Calculated properties

DFT-HSE06 run on Sr2MnSb2 (space group Pnma), (100) facet, terminated by a half layer of Sb over 2 Sb and Mn, from the bulk band edges finished: ionization potential (IP) = 5.0 eV
r²SCAN+rVV10 run on CdGaSbSe (space group R3m), (11-20) surface, ending in CdGaSbSe over CdGaSbSe, from the bulk band edges finished: ionization potential (IP) = 5.0 eV
DFT-HSE06 run on BaMnS2 (space group Cmcm), (010) facet, terminated by S over Ba, from the bulk band edges finished: ionization potential (IP) = 6.1 eV
r²SCAN+rVV10 run on SrMg2Sb2 (space group P-3m1), (0001) facet, terminated by Mg over Sb, from the bulk band edges finished: ionization potential (IP) = 4.0 eV
DFT-HSE06 run on Cd3BeS4 (space group I-42m), (110) surface, ending in CdBeS2 over S, from the bulk band edges finished: ionization potential (IP) = 6.8 eV
DFT-HSE06 run on Ba2GeSe4 (space group P21/m), (001) surface, ending in Ba over Se, from the bulk band edges finished: ionization potential (IP) = 4.5 eV
DFT-HSE06 run on anatase TiO2, (100) facet, terminated by TiO2 over TiO2, from the bulk band edges finished: ionization potential (IP) = 8.2 eV [experiment: TiO2 (anatase, I41/amd): ionisation energy = 7.3 eV (valence band maximum relative to vacuum)]
DFT-HSE06 run on RbLiO (space group Pnma), (001) facet, terminated by Rb over O, from the bulk band edges finished: ionization potential (IP) = 2.7 eV
DFT-HSE06 run on Ca2V3O8 (space group C2/m), (110) facet, terminated by O over O and CaV, from the bulk band edges finished: ionization potential (IP) = 6.0 eV
r²SCAN+U run on Ca2Mn3O8 (space group C2/m), (110) facet, terminated by O over O and Ca, from the bulk band edges finished: ionization potential (IP) = 5.9 eV
DFT-r2SCAN run on YAM (Y4Al2O9), (001) facet, terminated by O over O and Y, from the bulk band edges finished: ionization potential (IP) = 6.4 eV
DFT-HSE06 run on monoclinic Y2O3, (100) facet, terminated by YO over O, from the bulk band edges finished: ionization potential (IP) = 5.3 eV